Computed values

At the DFT-PBEsol level, α-silicon nitride (+1% uniaxial deformation along [1-100]) shows a strain averaged over the two transverse directions of -0.242 %.
According to DFT-PBE, InVC2 (P3m1) (+1% uniaxial strain along [0001]) has a strain averaged over the two transverse directions of -0.227 %.
At the rVV10 level, Mo3CrS4Se4 (P3m1) (+0.8% uniaxial strain along [11-20]) shows a strain averaged over the two transverse directions of -0.175 %.
According to DFT-PBEsol, wurtzite zinc selenide (-0.5% uniaxial deformation along [0001]) has a strain averaged over the two transverse directions of 0.135 %.